Calculated properties

compound; system; functional; remark; result
Si2N2O with an amorphous structure; reaction Si-O + HCl → Si-Cl + H-O of one molecule with one Si-O bond, at one 1.63 Å bond picked for a low transition state and for a low product, with the attacked Si bonded to 3 O and 1 N, and the leaving O to 2 Si at an angle of 120° to the bond; transition-state theory on r²SCAN+rVV10; "not checked against measurements; a learned potential made the glass; may be several orders of magnitude too high; the attacked bond doesn't fully break; no tunnelling or back reaction"; "log₁₀ of the elementary-step rate constant in s⁻¹ once the molecule has reached the bond, at 25 °C 6.3; reaction rate per bond at 25 °C in equilibrium with a gas reservoir at 1 bar (log10 of the value in s⁻¹) -1.1"
inward diffusion of F at the Si-terminated TaSi2(10-12) surface; 1.0 F atoms/nm², from its most stable site on the surface to that up to 2.15 Å deep; BEEF-vdW + harmonic transition-state theory on rescaled rev-vdW-DF2 geometries and vibrations; not checked against measurements; "log₁₀ k (T = 200 °C, k in s⁻¹) -25.7; log₁₀ k (T = 300 °C, k in s⁻¹) -19.1; log₁₀ k (T = 400 °C, k in s⁻¹) -14.5"